[PBE0] tetragonal mercury(II) telluride [P42/mnm, no. 136], +0.5% isotropic strain within the (001) plane: energy relative to the unstrained cell = 0.315 meV/atom, mean in-plane stress, positive in tension = 0.271 GPa
[EAM (force field)] rhombohedral Mg2NiCu3 [R-3m, no. 166]: elastic constant C44 = 36.21 GPa, Poisson's ratio (Hill average) = 0.346, longitudinal speed of sound in a polycrystal = 5.487 km/s, transverse speed of sound in a polycrystal = 2.664 km/s, elastic Debye temperature = 360.5 K
[r2SCAN+D3(BJ)] monoclinic ordered InSe0.5S0.5 [Cm, no. 8], uniaxial strain ∥ [010]: -1% (remark: doubtful: two programs disagree under rev-vdW-DF2): lattice constant c = 4.696 Å
[PET-OMat-S (machine-learned potential)] rhombohedral ordered In0.25Ga0.75P [R3m, no. 160]: volume = 22.2 Å³/atom
[PBEsol] tetragonal ordered Sc0.5Al0.5N [P4/nmm, no. 129]: energy of formation = -1.65 eV/atom
[LDA] In2Ga2As3Sb [P3m1], +1.6% uniaxial strain along [1-100] (remark: without LO-TO splitting): top optical phonon = 252 cm-1
[r2SCAN] trigonal BaSr2As2 [P-3m1, no. 164] (remark: doubtful: two programs disagree under PBEsol): mean electron mass = 0.68 m_e
[PET-OMat-S (machine-learned potential)] SrAg2SnGe [Imm2]: shear modulus (Hill average) = 23.12 GPa, Young's modulus (Hill average) = 60.07 GPa, Poisson's ratio (Hill average) = 0.299, longitudinal speed of sound in a polycrystal = 3.443 km/s, transverse speed of sound in a polycrystal = 1.843 km/s, elastic Debye temperature = 212.0 K